Calculated properties

Within PBE, C_N (next to 3 Si) in Ge3Si3N8 (#146) (substituted fraction x = 1/16) (remark: doubtful: it includes the strain energy of another functional's geometry) is found to have a substitution energy of 2.5 eV. Within RPBE, P_S in Al4Te2SeS (#6) (substituted fraction x = 1/4) (remark: doubtful: it includes the strain energy of another functional's geometry) is found to have a substitution energy of 1.7 eV. Y substituting for Sc (site 4 of 4) in Sc7InN8 (C2/m) (1 in 21) was studied in PET-MAD-S 1.6 (machine-learned potential), where its substitution energy equals 0.8 eV. Within LDA, Sb_Sn in SnGe6Si (#156) (substituted fraction x = 1/4) (remark: doubtful: it includes the strain energy of another functional's geometry) is found to have a substitution energy of 0.5 eV. Within PBE, Pb_Ga (site 1 of 3) in Ti4Ga3Al (#47) (substituted fraction x = 1/12) (remark: doubtful: it includes the strain energy of another functional's geometry) is found to have a substitution energy of 1.6 eV. Within PET-OMat-S (machine-learned potential), Al_Ga in spinel CdGa2O4 (#227) (substituted fraction x = 1/8) is found to have a substitution energy of -2.8 eV. Within LDA, Ga_Al (4-fold site) in Al2CS (#156) (substituted fraction x = 1/18) (remark: doubtful: it includes the strain energy of another functional's geometry) is found to have a substitution energy of 0.9 eV. Within r2SCAN, In_Al (site 1 of 4) in Mo3Al8 (#12) (substituted fraction x = 1/24) is found to have a substitution energy of 1.2 eV. Within PBEsol, Al_Ge in TaGe2 (#153) (substituted fraction x = 1/18) is found to have a substitution energy of -0.2 eV. Within PBE, a vanadium dopant on a Hf site in Hf2Au (#139) (-0.75% biaxial strain in the (001) plane, 1/18 doping) (remark: doubtful: it includes the strain energy of another functional's geometry) is found to have a substitution energy of 1.2 eV. Ta_Zr in cubic ZrC (substituted fraction x = 1/16) was studied in PBEsol, where its substitution energy equals 0.2 eV. Within MACE-MPA-0 (machine-learned potential), Sn_Sb (site 1 of 3) in a sheet of BiSb3Se6 (substituted fraction x = 1/6) is found to have a substitution energy of -0.4 eV. Within PBEsol, Sn_Ge (next to 3 Ge and 1 Si) in Ge2Si (#31) (substituted fraction x = 1/16) (remark: doubtful: it includes the strain energy of another functional's geometry) is found to have a substitution energy of 0.3 eV. Ga_Si in HfSiN2O (#4) (substituted fraction x = 1/6) was studied in PET-OMat-S (machine-learned potential), where its substitution energy equals 3.3 eV. Within PET-OMat-S+D3(BJ) (machine-learned potential), Ge substituting for In in In2S3 (R-3c) (1 in 12) is found to have a substitution energy of 1.3 eV. Within r2SCAN, Ga_Ni (next to 8 Al) in MnNi3Al2 (#123) (substituted fraction x = 1/12) is found to have a substitution energy of 1.9 eV.